{"compound": "HfIn4TiZr4", "space_group": "P4/m, no. 83", "method": "DFT (PBEsol)", "lowest ω_opt(Γ) (< 0 if imaginary) [1/cm]": 66.63}
{"compound": "Ba2BiO8Sb3", "space_group": "Cm, no. 8", "method": "rev-vdW-DF2", "cell volume per atom [Å^3/atom]": 20.4}